First-principles data

| crystal | case | functional | remark | ε∞ (E ⊥ c) | high-frequency dielectric constant parallel to the c axis |
|---|---|---|---|---|---|
| wurtzite GaN with Lu on 8.33% of the cation sites | (0001) film at -2% biaxial strain, one quasi-random Ga44Lu4N48 cell | PBEsol | the same calculation in r2SCAN+rVV10 missed its lab check | 5.87 | 6.19 |
| wz-AlN containing compensating V_cation (2.08% of cation sites) and V_N (2.08% of N sites) | stress-free, Al47N47 cell | r2SCAN+rVV10 | this method missed its lab check | 4.28 | 4.41 |
| w-GaN:Nd with Nd at 4.17% of cation sites | stress-free, one quasi-random Ga46Nd2N48 cell | r2SCAN | the same calculation in r2SCAN+rVV10 missed its lab check | 5.57 | 5.71 |
| w-GaN:Gd with Gd at 8.33% of cation sites | (0001) film at -3% biaxial strain, one quasi-random Ga44Gd4N48 cell | PBEsol | the same calculation in r2SCAN+rVV10 missed its lab check | 5.97 | 6.35 |
| Zn/Ti co-substituted wurtzite AlN with cation-site fractions of 16.7% Zn and 16.7% Ti | (0001) film at -3% biaxial strain, one quasi-random Al32Zn8Ti8N48 cell | PBEsol | the same calculation in r2SCAN+rVV10 missed its lab check | 5.81 | 6.17 |
| Mg/Zr co-substituted wurtzite AlN with cation-site fractions of 16.7% Mg and 16.7% Zr | (0001) film at +1% biaxial strain, one quasi-random Al32Mg8Zr8N48 cell | r2SCAN+rVV10 | this method missed its lab check | 4.95 | 5.17 |
| w-Al0.75Sc0.25N:La with La at 8.33% of cation sites | (0001) film at +3% biaxial strain, one quasi-random Al32Sc12La4N48 cell | PBEsol | the same calculation in r2SCAN+rVV10 missed its lab check | 5.83 | 6.09 |
| w-GaN:In with In at 16.7% of cation sites | (0001) film at -2% biaxial strain, one quasi-random Ga40In8N48 cell | LDA | the same calculation in r2SCAN+rVV10 missed its lab check | 5.88 | 6.25 |
| Mg/Ti co-substituted wurtzite GaN with cation-site fractions of 25% Mg and 25% Ti | stress-free, one quasi-random Ga24Mg12Ti12N48 cell | HSE06 | the same calculation in r2SCAN+rVV10 missed its lab check | 5.44 | 5.60 |
| w-AlN:Lu with Lu at 33.3% of cation sites | (0001) film at -2% biaxial strain, one quasi-random Al32Lu16N48 cell | r2SCAN+rVV10 | this method missed its lab check | 5.03 | 5.17 |
| w-AlN:Sc with Sc at 33.3% of cation sites | (0001) film at -1% biaxial strain, one quasi-random Al32Sc16N48 cell | PBEsol | the same calculation in r2SCAN+rVV10 missed its lab check | 5.38 | 5.67 |
| wurtzite GaN with Zn on 6.25% of the cation sites and W on 2.08% of the cation sites | stress-free, one quasi-random Ga44Zn3WN48 cell | PBEsol | the same calculation in r2SCAN+rVV10 missed its lab check | 6.11 | 6.38 |
| w-GaN:Er with Er at 33.3% of cation sites | stress-free, one quasi-random Ga32Er16N48 cell | LDA | the same calculation in r2SCAN+rVV10 missed its lab check | 6.39 | 6.49 |
| w-Al0.67Sc0.33N:B with B at 8.33% of cation sites | stress-free, one quasi-random Al28Sc16B4N48 cell | LDA | the same calculation in r2SCAN+rVV10 missed its lab check | 5.56 | 5.86 |
| Sr/Ti co-substituted wurtzite AlN with cation-site fractions of 12.5% Sr and 12.5% Ti | stress-free, one quasi-random Al36Sr6Ti6N48 cell | r2SCAN | the same calculation in r2SCAN+rVV10 missed its lab check | 5.09 | 5.29 |
| w-GaN:B with B at 16.7% of cation sites | (0001) film at +1% biaxial strain, one quasi-random Ga40B8N48 cell | r2SCAN+rVV10 | this method missed its lab check | 5.42 | 5.53 |